First-principles data

Formula & Symmetry & Case & Theory & Remark & Result \\
\hline
bixbyite In2O3 & Ia-3 & Ni on In's site, in its lowest form at each charge & r2SCAN & not checked against measurements & acceptor level (0/-) above E_v 1.30 eV; pressure coefficient of the (0/-1) transition level relative to the valence band maximum 26 meV/GPa; pressure derivative of the (0/-1) level depth below the conduction-band minimum 8 meV/GPa \\
gas-phase reaction [MgMe2]2 → 2 MgMe2 & - & - & r2SCAN-D4//PBE0-D3(BJ) & not checked against measurements & dissociation enthalpy ΔH at 298 K 114.4 kJ mol⁻¹ \\